## thallium technetium chloride Tl2TcCl6 [Fm-3m]
HSE06 results
calculated E_g (direct): 3.07 eV